Simulation summary

Task: estimate the r²SCAN+rVV10 result for the reaction Ge-H* + Ru(tmm)(CO)3 → Ge-Ru(CO)3(tmm·H)* (Ru(tmm)(CO)3 = tricarbonyl(trimethylenemethane)ruthenium) on OH/H-terminated Si<sub>0.5</sub>Ge<sub>0.5</sub>(100) (Si-OH and Ge-H on every dimer, alternating from side to side along the row) (1.22 nm² cell) (remark: not checked against measurements; one random arrangement of the alloy).
Answer: reaction energy (from the separated reactants to the adsorbed products) -1.05 eV

Task: estimate the ωB97M-V//r²SCAN+rVV10 result for the reaction O-H* + Ni(dmap)2 → O-Ni(dmap)* + Hdmap (Ni(dmap)2 = bis(1-dimethylamino-2-propoxo)nickel) at a full inhibitor layer of (dimethylamino)trimethylsilane (bound by SiMe3(NMe2) + H* → SiC3H9* + C2H7N; 0.7 per nm²) on methylated amorphous SiO2 (a model of SiOCH), with 2.8 Si-CH3 and 1.4 OH per nm² (1.45 nm² cell) (remark: not checked against measurements; one patch of a glass that a learned potential made; the slab may have a lower form).
Answer: reaction energy (from the separated reactants to the adsorbed products) -0.44 eV and reaction energy (from the separated reactants to the separated products) 0.62 eV

Task: estimate the r²SCAN+rVV10 result for the reaction Ru(tmm)(CO)3 → Ru(tmm)(CO)2* + CO* (Ru(tmm)(CO)3 = tricarbonyl(trimethylenemethane)ruthenium) at a full inhibitor layer of acetone (bound by acetone → C3H5O* + ½ H2; 4.4 per nm²) on clean Ru(0001) (1.57 nm² cell) (remark: the inhibitors move aside, over an unknown barrier).
Answer: Bader charge of the reacting C atom at the transition state 0.54 e

Q: What does r²SCAN+rVV10 give for the reaction [C4H9S]* + LaCp3 → C5H5* + [C4H9S]La(C5H5)2* (LaCp3 = tris(cyclopentadienyl)lanthanum) at a full inhibitor layer of butanethiol (bound by BuSH + OH* → C4H9S* + H2O; 3.3 per nm²) on a-HfO<sub>2</sub> with a surface OH coverage of 6.7 per nm² (1.19 nm² cell) (remark: an unconfirmed saddle; one patch of a glass that a learned potential made)?
A: The Bader charge of the reacting Hf atom at the transition state is 2.66 e, the Bader charge of the reacting S atom at the transition state is -0.65 e and the Bader charge of the reacting La atom at the transition state is 1.85 e.

Task: estimate the rev-vdW-DF2//r²SCAN+rVV10 result for trimethylgallium adsorbed on a full inhibitor layer of aniline (bound by aniline → C6H6N* + ½ H2; 4.5 per nm²) on TiN (100), bare (1.78 nm² cell) (remark: not checked against measurements).
Answer: molecular adsorption energy (negative if bound) -0.38 eV

Task: estimate the transition-state theory on r²SCAN+rVV10 result for the reaction HfCpCl3 → Hf(C5H5)Cl2* + Cl* (HfCpCl3 = trichloro(cyclopentadienyl)hafnium) at a full inhibitor layer of aniline (bound by aniline → C6H6N* + ½ H2; 2.7 per nm²) on clean W(110) (1.48 nm² cell, gas at 10 Pa) (remark: not checked against measurements; from a constrained structure, not a true saddle; the top may be a constrained point on the way into the layer; with estimated vibrations).
Answer: Arrhenius activation energy of the reaction from the adsorbed state (250 °C) 0.16 eV, log10 of the prefactor of the reaction from the adsorbed state in s⁻¹ (250 °C) 12.2, log10 of the rate constant of the reaction from the adsorbed state in s⁻¹ (250 °C) 10.7, log10 of the reverse rate constant in s⁻¹ (250 °C) 9.4 and log10 of the forward rate per site in s⁻¹, ignoring the reverse reaction (250 °C) 3.3

Q: What does transition-state theory on HSE06-D3(BJ)//r²SCAN+rVV10 give for the reaction Ru(EtCp)* + H2 → RuH(EtCp)* + H* (with that H on an atom that held the fragment) on a-Al<sub>2</sub>O<sub>3</sub> at 7.2 OH nm⁻² with surface-bound O-Ru(EtCp)* from the Ru(EtCp)(dmpd) + O-H* ligand-exchange step with Hdmpd elimination (1.11 nm² cell, gas at 10 Pa) (remark: not checked against measurements; a bond of the adsorbed molecule is much longer than in the gas; one patch of a glass that a learned potential made; the product can fall back, so it assumes a further step that takes 1 s; the slab has a lower form)?
A: The log10 of the net rate per site in s⁻¹, ignoring competing reactions (150 °C) is -12.4, the log10 of the net rate per site in s⁻¹, ignoring competing reactions (250 °C) is -12.1, the log10 of the net rate per site in s⁻¹, ignoring competing reactions (350 °C) is -11.9 and the log10 of the net rate per site in s⁻¹, ignoring competing reactions (450 °C) is -11.7.

Task: estimate the transition-state theory on r²SCAN+rVV10 result for (2,4-dimethylpentadienyl)(ethylcyclopentadienyl)ruthenium adsorbed on a full inhibitor layer of acetylacetone (enol) (bound by Hacac → C5H7O2* + ½ H2; 2.7 per nm²) on clean Cu(111) (1.48 nm² cell) (remark: not checked against measurements; with estimated vibrations).
Answer: Arrhenius activation energy of molecular desorption (250 °C) 0.61 eV, log10 of the prefactor of molecular desorption in s⁻¹ (250 °C) 18.9, log10 of the rate constant of molecular desorption in s⁻¹ (150 °C) 11.6 and log10 of the rate constant of molecular desorption in s⁻¹ (250 °C) 13.0

Q: What does transition-state theory on optB88-vdW//r²SCAN+rVV10 give for the reaction Ru(tmm)(CO)3 → Ru(tmm)(CO)2* + CO (Ru(tmm)(CO)3 = tricarbonyl(trimethylenemethane)ruthenium) at a full inhibitor layer of butanethiol (bound by BuSH + OH* → C4H9S* + H2O; 5.7 per nm²), less one molecule per cell, on OH-terminated wz-CoO(0001), 5.7 bridge-bonded OH per nm², a model for cobalt's native oxide (1.40 nm² cell, gas at 10 Pa) (remark: not checked against measurements; a higher saddle may lie on the way; this method nearly closes the oxide's gap; with estimated vibrations)?
A: The log10 of the rate constant of the reaction from the adsorbed state in s⁻¹ (250 °C) is -18.7.

Task: estimate the transition-state theory on optB88-vdW//r²SCAN+rVV10 result for RuO4 adsorbed on (NH<sub>2</sub> + H)/Si(100)-(2×1) (1 NH<sub>2</sub> and 1 H per dimer, all NH<sub>2</sub> on the same side of the row) (1.18 nm² cell) (remark: not checked against measurements; a lower, reacted state exists; an electron probably moves on adsorption).
Answer: Arrhenius activation energy of molecular desorption (250 °C) 0.70 eV, log10 of the rate constant of molecular desorption in s⁻¹ (150 °C) 6.3, log10 of the rate constant of molecular desorption in s⁻¹ (250 °C) 7.9, log10 of the rate constant of molecular desorption in s⁻¹ (350 °C) 9.0 and log10 of the rate constant of molecular desorption in s⁻¹ (450 °C) 9.7

Task: estimate the optB88-vdW//r²SCAN+rVV10 result for the reaction HfCp(OMe)3 → C8H13HfO3* + H* (by C-H scission; HfCp(OMe)3 = (cyclopentadienyl)trimethoxohafnium) on bare C54-TiSi2(001) (1.57 nm² cell) (remark: r2SCAN+rVV10 missed its lab check on barriers; other bonds change too; the slab has a lower form).
Answer: activation barrier (from the adsorbed state) 0.95 eV and transition-state energy (relative to the separated reactants) -2.45 eV

Q: What does r²SCAN+rVV10 give for the reaction Ru(tmm)(CO)3 → Ru(tmm)(CO)2* + CO (Ru(tmm)(CO)3 = tricarbonyl(trimethylenemethane)ruthenium) at a full inhibitor layer of butylphosphonic acid (bound by BuPO3H2 + OH* → PC4H10O3* + H2O; 3.4 per nm²), less one molecule per cell, on amorphous MoO<sub>3</sub>, OH coverage 4.1 nm⁻² (native MoOx model) (1.46 nm² cell) (remark: not checked against measurements; a structure isn't fully relaxed; one patch of a glass that a learned potential made; the reference layer relaxed to a lower form)?
A: The reaction energy (from the separated reactants to the separated products) is 1.58 eV.

Task: estimate the optB88-vdW//r²SCAN+rVV10 result for bis(ethylcyclopentadienyl)ruthenium adsorbed on a full inhibitor layer of 3-hexyne (bound by hexyne + H* → C6H11*; 2.7 per nm²) on a-WO<sub>3</sub> with 4.1 OH/nm² (W native oxide model) (1.46 nm² cell) (remark: not checked against measurements; one patch of a glass that a learned potential made).
Answer: molecular adsorption energy (negative if bound) -1.08 eV